First-principles data

Within MACE-MPA-0 (machine-learned potential), the (110) surface of thallium lead iodide in Cmcm (8.7 Å film) is found to have a surface energy of 0.10 J/m². Within MACE-MPA-0 (machine-learned potential), the (100) surface of intermetallic HfTi<sub>2</sub> in C2/m (15.9 Å film) is found to have a surface energy of 1.96 J/m². The (11-20) surface of Al<sub>3</sub>PAs<sub>2</sub> in P3m1 (8.0 Å film) was studied in PBE+D3(BJ) (remark: doubtful: it includes the strain energy of another functional's geometry), where its surface energy equals 0.98 J/m². The (11-20) surface of In<sub>2</sub>NP in P3m1 (7.6 Å film) was studied in PET-OMat-S (machine-learned potential), where its surface energy equals 0.40 J/m². Within DFT-PBE, the (11-20) surface of HgZnO2 in P3m1 (3.4 Å film) is found to have a surface energy of 0.21 J/m². Within DFT-PBE, the (100) surface of Al<sub>2</sub>GaNP<sub>2</sub> in I-4m2 (7.3 Å film) is found to have a surface energy of 0.76 J/m². Within r2SCAN+rVV10, the (010) surface of BaAg<sub>2</sub>SnSe<sub>4</sub> (barium silver tin selenide) in I222 (3.9 Å film) (remark: doubtful: it includes the strain energy of another functional's geometry) is found to have a surface energy of 0.36 J/m². The (110) surface of PbGe5 in C2/m (8.0 Å film) was studied in DFT-PBE, where its surface energy equals 0.61 J/m². The (10-10) surface of V2C in P-3m1 (12.4 Å film) was studied in DFT (LDA) (remark: doubtful: it includes the strain energy of another functional's geometry), where its surface energy equals 3.70 J/m². Within PET-OMat-S (machine-learned potential), the (100) surface of CeFeCoP<sub>2</sub> (cerium iron cobalt phosphide) in I-4m2 (3.7 Å film) is found to have a surface energy of 1.47 J/m². Within DFT-PBE, the (001) surface of intermetallic Au<sub>3</sub>Cd<sub>2</sub> in C2/m (9.5 Å film) (remark: doubtful: it includes the strain energy of another functional's geometry) is found to have a surface energy of 0.64 J/m². The (11-20) surface of PtCoOSe in R3m (7.7 Å film) was studied in DFT-PBE (remark: doubtful: it includes the strain energy of another functional's geometry), where its surface energy equals 0.43 J/m². The (100) surface of TaVN<sub>2</sub> (tantalum vanadium nitride) in Imm2 (4.3 Å film) was studied in SevenNet-l3i5 (machine-learned potential), where its surface energy equals 2.65 J/m². Within DFT (LDA), the (100) surface of niobium diphosphide in C2/m (11.6 Å film) (remark: doubtful: it includes the strain energy of another functional's geometry) is found to have a surface energy of 2.49 J/m². The (100) surface of CoNbO<sub>4</sub> (cobalt niobium oxide) in C2/m (5.8 Å film) was studied in DFT-PBEsol, where its surface energy equals 0.98 J/m². The (010) surface of intermetallic LiMg<sub>2</sub>Sn in Cm (5.0 Å film) was studied in DFT-PBE (remark: doubtful: it includes the strain energy of another functional's geometry), where its surface energy equals 0.55 J/m². Within rSCAN, the (111) surface of NaTl-type CdLi in Fd-3m (15.3 Å film) (remark: doubtful: it includes the strain energy of another functional's geometry) is found to have a surface energy of 1.14 J/m². Within MACE-MPA-0 (machine-learned potential), the (110) surface of LiTiO<sub>2</sub> (lithium titanium oxide) in P4/mmm (10.5 Å film) is found to have a surface energy of 0.47 J/m². Within DFT-PBE, the (110) surface of intermetallic NiCuAl<sub>2</sub> in P4/mmm (8.3 Å film) is found to have a surface energy of 1.28 J/m². The (001) surface of eta-AuSn4 in Ccce (6.6 Å film) was studied in DFT-PBE, where its surface energy equals 0.40 J/m². Within AM05, the (11-20) surface of Cu<sub>2</sub>ScN<sub>2</sub>Cl in P-6m2 (4.8 Å film) (remark: doubtful: it includes the strain energy of another functional's geometry) is found to have a surface energy of 0.76 J/m². Within DFT-r2SCAN, the (010) surface of ordered W<sub>0.5</sub>Mo<sub>0.5</sub>Si<sub>2</sub> in P2<sub>1</sub>/m (4.6 Å film) (remark: doubtful: it includes the strain energy of another functional's geometry) is found to have a surface energy of 2.30 J/m². Within DFT-PBEsol, the (010) surface of monoclinic sodium hydroxide (11.8 Å film) is found to have a surface energy of 0.41 J/m². The (111) surface of Ag in Fm-3m (7.0 Å film) was studied in DFT-PBEsol, where its surface energy equals 0.99 J/m². In experiments on Ag (Fm-3m), the mean surface energy is 1.1 J/m² (at the melting point). Within SevenNet-l3i5 (machine-learned potential), the (10-10) surface of GaAl<sub>5</sub>N<sub>6</sub> (gallium aluminum nitride) in P31m (14.1 Å film) is found to have a surface energy of 2.22 J/m². Within DFT-r2SCAN, the (100) surface of PtCu3 in P2/m (8.4 Å film) (remark: doubtful: it includes the strain energy of another functional's geometry) is found to have a surface energy of 2.04 J/m². Within SevenNet-l3i5 (machine-learned potential), the (11-20) surface of Li<sub>2</sub>AlGa<sub>2</sub>As (lithium aluminum gallium arsenide) in P3m1 (8.5 Å film) is found to have a surface energy of 0.49 J/m². The (100) surface of rubidium trisulfide in Cmc2<sub>1</sub> (3.8 Å film) was studied in PBE+D3(BJ) (remark: doubtful: it includes the strain energy of another functional's geometry), where its surface energy equals 0.41 J/m². Within PET-OMat-S (machine-learned potential), the (010) surface of RuCoNi in P21/m (3.8 Å film) is found to have a surface energy of 2.53 J/m². Within DFT-PBE, the (110) surface of Sc<sub>2</sub>GaN<sub>3</sub> (scandium gallium nitride) in I4/mmm (8.8 Å film) (remark: doubtful: it includes the strain energy of another functional's geometry) is found to have a surface energy of 0.92 J/m². Within EAM (force field), the (001) surface of Ti2Pd3 in Cmcm (4.6 Å film) (remark: doubtful: the cell's symmetry or starting geometry may have kept it from a lower structure) is found to have a surface energy of 1.49 J/m². Within DFT-PBE, the (10-10) surface of PtCrSb<sub>2</sub> (platinum chromium antimonide) in P-3m1 (3.6 Å film) (remark: doubtful: it includes the strain energy of another functional's geometry) is found to have a surface energy of 0.64 J/m².